Simulation summary

Q: What does HSE give for HgMoS2 [R3m]?
A: The computed minimum vertical gap between the valence and conduction bands is 0.12 eV.

Q: What does HSE give for Co1 Cu1 F8 [#15]?
A: The computed minimum vertical gap between the valence and conduction bands is 1.72 eV.

Q: What does HSE give for Bi1 O6 Sb1 Sn1 [#149]?
A: The computed minimum vertical gap between the valence and conduction bands is 3.88 eV.

When Mg2SiO4 (forsterite, Pnma) is measured, the band gap is 7.8 eV.
Task: estimate the HSE result for γ-magnesium orthosilicate.
Answer: computed minimum vertical gap between the valence and conduction bands 7.07 eV

Task: estimate the r2SCAN+rVV10 result for Ga2 S5 Si1 [#14].
Answer: computed minimum vertical gap between the valence and conduction bands 2.68 eV

Q: What does HSE give for B2 F7 Rb1 [#5]?
A: The computed minimum vertical gap between the valence and conduction bands is 10.14 eV.

Task: estimate the r²SCAN result for Ba1 Ir2 O5 [#2].
Answer: computed minimum vertical gap between the valence and conduction bands 0.27 eV

Q: What does HSE06+D3 give for Pt1 S6 Sb1 V1 [#2]?
A: The computed minimum vertical gap between the valence and conduction bands is 1.50 eV and the crystal density is 5.39 g/cm3.

Q: What does r2SCAN+U give for MoF3 [R-3c]?
A: The computed minimum vertical gap between the valence and conduction bands is 4.43 eV.

Task: estimate the r²SCAN result for K1 N5 Nb2 Sn1 [#33] (spin-unpolarized).
Answer: computed minimum vertical gap between the valence and conduction bands 2.47 eV

Q: What does HSE give for Cr3W2O15 [I-4]?
A: The computed minimum vertical gap between the valence and conduction bands is 3.53 eV and the bandgap calculated with spin–orbit coupling (SOC) is 3.51 eV.

Task: estimate the HSE result for Cs2 H3 O8 P1 Se1 [#14].
Answer: computed minimum vertical gap between the valence and conduction bands 6.51 eV

Q: What does HSE06+D3 give for Mn(O₂)(OH)₂·4H₂O [#15]?
A: The computed minimum vertical gap between the valence and conduction bands is 3.04 eV and the crystal density is 1.95 g/cm3.

Q: What does HSE give for Be8 C5 Si1 [#115]?
A: The computed minimum vertical gap between the valence and conduction bands is 1.55 eV.

Q: What does HSE give for Nb1 O4 Ta1 [#4]?
A: The computed minimum vertical gap between the valence and conduction bands is 1.49 eV.

Q: What does HSE give for Cl9 Cu2 Rb3 [#167]?
A: The computed minimum vertical gap between the valence and conduction bands is 1.76 eV.

Q: What does HSE give for Ba1 Ni1 O4 Y1 [#62]?
A: The computed minimum vertical gap between the valence and conduction bands is 2.34 eV and the crystal density is 6.30 g/cm3.

Task: estimate the HSE result for Fe2 Ni1 O6 Si1 [#2].
Answer: computed minimum vertical gap between the valence and conduction bands 3.54 eV and crystal density 4.68 g/cm3

Task: estimate the r²SCAN result for Ba3 Mg1 O4 [#47].
Answer: computed minimum vertical gap between the valence and conduction bands 1.71 eV

Task: estimate the r2SCAN+rVV10 result for Au2 O4 Sn1 [#7].
Answer: computed minimum vertical gap between the valence and conduction bands 0.44 eV

Q: What does HSE give for Ba4 Ir1 O8 [#152]?
A: The computed minimum vertical gap between the valence and conduction bands is 2.07 eV.

Q: What does r²SCAN give for N3 Nb1 Sn1 Sr1 [#13]?
A: The computed minimum vertical gap between the valence and conduction bands is 0.70 eV.

Task: estimate the HSE result for lithium carbide [#71].
Answer: computed minimum vertical gap between the valence and conduction bands 4.73 eV

Task: estimate the r2SCAN+rVV10 result for Ge1 Sb2 Se6 [#3] (spin-unpolarized).
Answer: computed minimum vertical gap between the valence and conduction bands 0.59 eV

Task: estimate the r²SCAN result for Au2 Ge1 Mo1 O6 [#12].
Answer: computed minimum vertical gap between the valence and conduction bands 0.76 eV

Task: estimate the HSE06+D3 result for S7 Ti1 V2 [#2].
Answer: computed minimum vertical gap between the valence and conduction bands 0.80 eV and crystal density 3.60 g/cm3

When ZnSiO3 (R-3) is measured, the density is 5.253 g/cm³ (ilmenite, X-ray density, powder X-ray diffraction).
Q: What does HSE give for ilmenite-type zinc metasilicate?
A: The computed minimum vertical gap between the valence and conduction bands is 6.15 eV, the crystal density is 5.24 g/cm3 and the formation energy ΔEcp relative to the most competing phases is 142 meV atom⁻¹.

Q: What does HSE give for Cs5AuSn4 [I-4]?
A: The computed minimum vertical gap between the valence and conduction bands is 1.13 eV and the bandgap calculated with spin–orbit coupling (SOC) is 1.04 eV.

Task: estimate the r²SCAN result for Sr2LaY3Bi2Se12 [Pc].
Answer: computed minimum vertical gap between the valence and conduction bands 2.22 eV

Q: What does HSE give for bromine monofluoride [#36]?
A: The computed minimum vertical gap between the valence and conduction bands is 2.70 eV.

Q: What does HSE give for MgZr2NbO3N3 [R3]?
A: The computed minimum vertical gap between the valence and conduction bands is 3.93 eV and the bandgap calculated with spin–orbit coupling (SOC) is 3.67 eV.

Task: estimate the HSE result for LiO2 [Pbca].
Answer: computed minimum vertical gap between the valence and conduction bands 2.27 eV